Calculated properties

According to DFT (PBE), a two-dimensional (2D) nanosheet of cadmium iodide (under an in-plane biaxial strain of +2.25%) has a conduction band minimum below the vacuum level of 4.01 eV. At the RPBE level, a two-dimensional (2D) nanosheet of germanium selenide (remark: doubtful: it relaxed to a cell whose proportions differ from the given one's by over 8%) shows a conduction band minimum below the vacuum level of 3.24 eV. At the DFT (PBE) level, a two-dimensional (2D) nanosheet of gallium selenide shows a conduction band minimum below the vacuum level of 4.01 eV. According to DFT (PBE), a two-dimensional (2D) nanosheet of PbPS3 (constrained to the SnPS3 lattice) has a conduction band minimum below the vacuum level of 3.97 eV. According to HSE06 hybrid DFT, a two-dimensional (2D) nanosheet of zinc tungstate has a conduction band minimum below the vacuum level of 3.74 eV. At the DFT (PBE) level, a two-dimensional (2D) nanosheet of MoWTe4 shows a conduction band minimum below the vacuum level of 3.72 eV. At the r2SCAN meta-GGA level, a two-dimensional (2D) nanosheet of GeBi2Te4 (remark: doubtful) shows a conduction band minimum below the vacuum level of 4.01 eV. At the DFT (PBE) level, a two-dimensional (2D) nanosheet of bismuth(III) sulfide shows a conduction band minimum below the vacuum level of 5.37 eV. According to DFT (PBE), a two-dimensional (2D) nanosheet of AlAuSe2 (under an in-plane biaxial strain of +0.75%) (remark: doubtful) has a conduction band minimum below the vacuum level of 4.64 eV. According to HSE06@PBE, a two-dimensional (2D) nanosheet of HfSSe has a conduction band minimum below the vacuum level of 4.61 eV. According to DFT (PBE), a two-dimensional (2D) nanosheet of Bi2Te2S has a conduction band minimum below the vacuum level of 4.51 eV. At the HSE06@PBE level, a two-dimensional (2D) nanosheet of W2SSe3 (remark: doubtful) shows a conduction band minimum below the vacuum level of 3.03 eV. According to TPSS, a two-dimensional (2D) nanosheet of tin disulfide has a conduction band minimum below the vacuum level of 5.19 eV. At the optB88-vdW level, a two-dimensional (2D) nanosheet of lead selenide shows a conduction band minimum below the vacuum level of 3.30 eV. According to HSE06 hybrid DFT, a two-dimensional (2D) nanosheet of WMoS4 (under an in-plane biaxial strain of +1.5%) has a conduction band minimum below the vacuum level of 4.09 eV. According to DFT (PBEsol), a two-dimensional (2D) nanosheet of ZrHf2S6 has a conduction band minimum below the vacuum level of 5.26 eV. At the RPBE+D3 level, a two-dimensional (2D) nanosheet of arsenic selenide shows a conduction band minimum below the vacuum level of 4.37 eV. At the MS2 level, a two-dimensional (2D) nanosheet of tin monoselenide shows a conduction band minimum below the vacuum level of 3.38 eV. According to HSE06 hybrid DFT, a two-dimensional (2D) nanosheet of TiHfO6 (remark: doubtful) has a conduction band minimum below the vacuum level of 5.52 eV. At the DFT (PBE) level, a two-dimensional (2D) nanosheet of Sn3CaO4 (constrained to the PbSn3O4 lattice) (remark: doubtful) shows a conduction band minimum below the vacuum level of 3.47 eV. According to rev-vdW-DF2, a two-dimensional (2D) nanosheet of SnGePCl (under an in-plane biaxial strain of +1.5%) has a conduction band minimum below the vacuum level of 4.71 eV. At the r2SCAN meta-GGA level, a sheet of AlIn4GaTe3Se3 (remark: doubtful) shows a conduction band minimum below the vacuum level of 3.78 eV. According to DFT (PBE), a two-dimensional (2D) nanosheet of WTeSe (remark: doubtful) has a conduction band minimum below the vacuum level of 4.65 eV. At the HSE06 hybrid DFT level, a two-dimensional (2D) nanosheet of tungsten ditelluride shows a conduction band minimum below the vacuum level of 3.31 eV.